{"compound": "monoclinic Hf₄NbMoC₄N₂", "space_group": "C2, #5", "method": "AM05", "remark": "doubtful: it includes the strain energy of another functional's geometry", "mixing energy relative to Hf₄NbMoN₆ and Hf₄NbMoC₆ in the Amm2 structure [meV per atom]": 0.841}